| formula | space group | case | theory | result |
|---|---|---|---|---|
| cubic antiperovskite Ca₃OSn | - | (110)-plane biaxial strain: +0.75% | QSGW | calculated E_gap 0.79 eV |
| GeLi₂O₃ | Cc | - | rigid-ion Morse (force field) | lowest Γ-point phonon frequency excluding acoustic modes (imaginary reported as negative) 117.6 1/cm |
| AlB2-type B₂Cr | - | - | PBEsol+DMFT | largest screened d-shell local moment in the paramagnetic phase 1.031 μB; maximum short-time (τ = 0) d-shell moment 2.139 μB; quasiparticle mass renormalisation 2.528 |
| TaS₂ (tantalum sulfide) | R3̄m | - | LDA | density of states within about 0.2 eV of the Fermi energy 0.538 states/eV per atom |